DFT results

Formula & Case & Functional & Remark & Dissociation constant (pKa, 25 °C) & ΔrG° at 25 °C [kJ/mol] \\
\hline
aqueous-phase deprotonation step [Ti(C₆H₄O₂)₂(H₂O)₂] → [Ti(C₆H₄O₂)₂(OH)(H₂O)]⁻ + H⁺ & ligand, in any protonation state: catecholate & ωB97M-V/SMD//B3LYP-D4 with no outer waters and a literature proton hydration energy & this method missed its lab check; the method's mean absolute error on like measurements is 4.1 log units & -0.5 & -2.9 \\